Computed values

tetragonal Sn<sub>2</sub>GaAu<sub>7</sub>Sb<sub>2</sub> in No. 139
functional: r2SCAN
formation energy: -0.01 eV per atom

cubic Bi<sub>3</sub>AgBa<sub>4</sub>O<sub>12</sub> in No. 229
functional: r2SCAN
formation energy: -1.85 eV per atom

tetragonal Zn<sub>5</sub>RuNi<sub>2</sub>Mg<sub>2</sub> in No. 127
functional: r2SCAN
formation energy: -0.19 eV per atom

trigonal Ti<sub>10</sub>CSb<sub>6</sub> in No. 162
functional: r2SCAN
formation energy: -0.65 eV per atom

orthorhombic GeS in No. 38
functional: r²SCAN+rVV10
formation energy: -0.18 eV per atom
expt.: GeS (orthorhombic, Pnma): formation enthalpy -69 kJ/mol

cubic Rh<sub>12</sub>Y<sub>4</sub>Si in No. 229
functional: r2SCAN
formation energy: -0.67 eV per atom

tetragonal NH<sub>4</sub>InBr<sub>4</sub> in No. 88
functional: r²SCAN+rVV10
formation energy: -0.76 eV per atom

RbK3Os2O6 in P-3
functional: r2SCAN
formation energy: -1.43 eV per atom

B20 TcSi
functional: r2SCAN
formation energy: -0.52 eV per atom

Dy2B4O9 in P-1
functional: r2SCAN
formation energy: -3.12 eV per atom

NaCeNiF6 in P-31c
functional: r²SCAN+U
formation energy: -3.32 eV per atom

CsCmTe2 in R-3m
functional: r²SCAN+rVV10
formation energy: -1.58 eV per atom

triclinic TaLaON<sub>2</sub> in No. 1
functional: r2SCAN
formation energy: -2.25 eV per atom

Sc2VC2 in C2/c
functional: r2SCAN
formation energy: -0.65 eV per atom

trigonal Cd<sub>2</sub>Cs<sub>3</sub>GeCl<sub>9</sub> in No. 164
functional: r²SCAN+rVV10
formation energy: -1.77 eV per atom

orthorhombic Rh<sub>3</sub>TaZr<sub>2</sub> in No. 71
functional: r2SCAN
formation energy: -0.76 eV per atom

As2 Fe1 V1 in Pmc2<sub>1</sub>, #26
functional: r2SCAN
formation energy: -0.34 eV per atom

tetragonal AuNi<sub>2</sub>MnN in No. 123
functional: r2SCAN
formation energy: -0.27 eV per atom

orthorhombic SnSe<sub>2</sub> in No. 72
functional: r²SCAN+rVV10
formation energy: -0.33 eV per atom
expt.: SnSe2 (P-3m1): formation enthalpy -125 kJ/mol (298 K)

trigonal ordered Cs<sub>1.5</sub>Li<sub>0.5</sub>CoBr<sub>4</sub> in No. 164
functional: r²SCAN+U+rVV10
formation energy: -1.43 eV per atom

tetragonal SnRh<sub>3</sub>B in No. 140
functional: r2SCAN
formation energy: -0.45 eV per atom

orthorhombic SnAgYTe<sub>3</sub> in No. 63
functional: r²SCAN+rVV10
formation energy: -0.76 eV per atom

orthorhombic In<sub>2</sub>Ti in No. 65
functional: r2SCAN
formation energy: -0.17 eV per atom

monoclinic In<sub>2</sub>BiCaTe<sub>4</sub> in No. 10
functional: r²SCAN+rVV10
formation energy: -0.67 eV per atom

monoclinic ordered PdIn<sub>0.5</sub>Al<sub>0.5</sub> in No. 4
functional: r2SCAN
formation energy: -0.69 eV per atom

orthorhombic Zn<sub>2</sub>CuIr in No. 65
functional: r2SCAN
formation energy: -0.23 eV per atom

tetragonal KBr<sub>2</sub>F<sub>11</sub> in No. 140
functional: r2SCAN
formation energy: -1.31 eV per atom

rhombohedral NbSc<sub>2</sub>C<sub>2</sub> in No. 166
functional: r2SCAN
formation energy: -0.69 eV per atom

Cu2(AsO4)Cl in P21/m
functional: r²SCAN+U
formation energy: -1.06 eV per atom

Na5Eu4Si4O16F in I-4
functional: r2SCAN
formation energy: -2.94 eV per atom

Mo1 Rh1 Zr2 in Fm-3m, #225
functional: r2SCAN
formation energy: -0.45 eV per atom

monoclinic TiAgF<sub>6</sub> in No. 12
functional: r²SCAN+rVV10
formation energy: -2.78 eV per atom